Computed values

According to r2SCAN on HSE06 geometries, the Ti<sub>Al</sub>–Mg<sub>Al</sub> center in AlN (charge -1, spin 1/2, about Cs symmetry, nucleus: N with 2 Al at 1.84 Å, 1 Ti at 1.90 Å and 1 Mg at 2.07 Å, 1.9 Å from the atom with the most spin) (remark: in a test radical the isotropic part was over 25% off the all-electron value) has an isotropic ¹⁴N hfcc of -3.80 MHz and a ¹⁴N anisotropic hyperfine constant b (A∥ = a + 2b) of -0.50 MHz.
According to PBEsol on HSE06 geometries, the Mg<sub>B</sub> defect in h-BN (at the measured lattice, charge 0, spin 1/2, about C1 symmetry, nucleus: N with 2 B at 1.42 to 1.43 Å and 1 Mg at 1.99 Å, with the most spin) has an isotropic ¹⁴N hfcc of 35.3 MHz, a ¹⁴N anisotropic hyperfine constant b (A∥ = a + 2b) of 24.1 MHz, a ¹⁴N nuclear quadrupole coupling constant of 2.01 MHz and a Voronoi spin population of the atom of 0.469 electrons.
According to HSE06 hybrid DFT, In on Hf's site next to N on O's site in monoclinic HfO2 in P21/c (charge +3, spin 1/2, on the O site with 3 Hf at a mean 2.08 Å, about C1 symmetry, nucleus: N with 2 O at 1.34 to 1.37 Å and 2 Hf at 2.43 to 2.58 Å, part of the defect and with the most spin) has an isotropic ¹⁴N hfcc of 42.1 MHz, a ¹⁴N anisotropic hyperfine constant b (A∥ = a + 2b) of 40.9 MHz, a ¹⁴N nuclear quadrupole coupling constant of 4.96 MHz, a quadrupolar asymmetry parameter η<sub>Q</sub> of 0.40, a Voronoi spin population of the atom of 0.658 electrons and a s-orbital spin population in the atom's PAW sphere of 0.023 electrons.
At the PBEsol on HSE06 geometries level, the Re<sub>Ga</sub> defect in GaN (charge +3, spin 1/2, about Cs symmetry, nucleus: N with 1 Re at 1.87 Å and 3 Ga at 2.05 to 2.11 Å, 1.87 Å from the atom with the most spin, mean of 2 alike) shows an isotropic ¹⁴N hfcc of -1.15 MHz, a ¹⁴N anisotropic hyperfine constant b (A∥ = a + 2b) of 2.76 MHz, a ¹⁴N nuclear quadrupole coupling constant of -0.53 MHz and a Voronoi spin population of the atom of 0.055 electrons.
At the r2SCAN on HSE06 geometries level, the O<sub>N</sub>–N<sub>O</sub> center in sinoite (Si<sub>2</sub>N<sub>2</sub>O) (charge +1, spin 1/2, about C1 symmetry, nucleus: N with 3 Si at 1.70 to 1.74 Å, 2.68 Å from the atom with the most spin) (remark: in a test radical the isotropic part was over 25% off the all-electron value) shows an isotropic ¹⁴N hfcc of 9.32 MHz and a ¹⁴N anisotropic hyperfine constant b (A∥ = a + 2b) of 3.66 MHz.
According to r2SCAN on HSE06 geometries, the Mg<sub>Si</sub>–B<sub>Si</sub> center in beta-Si<sub>3</sub>N<sub>4</sub> (charge -2, spin 1/2, about Cs symmetry, nucleus: N with 1 B at 1.56 Å, 1 Si at 1.74 Å and 1 Mg at 2.00 Å, with the most spin) (remark: in a test radical the isotropic part was over 25% off the all-electron value) has an isotropic ¹⁴N hfcc of 50.2 MHz and a ¹⁴N anisotropic hyperfine constant b (A∥ = a + 2b) of 37.4 MHz.
According to DD-PBE0 on HSE06 geometries, the N<sub>i</sub> defect in cubic In<sub>2</sub>O<sub>3</sub> (charge +2, spin 1/2, about C1 symmetry, nucleus: N with 2 O at 1.34 Å and 1 In at 2.29 Å, part of the defect and with the most spin) has an isotropic ¹⁴N hfcc of 39.9 MHz, a ¹⁴N anisotropic hyperfine constant b (A∥ = a + 2b) of 39.4 MHz, a ¹⁴N nuclear quadrupole coupling constant of 4.82 MHz and a Voronoi spin population of the atom of 0.642 electrons.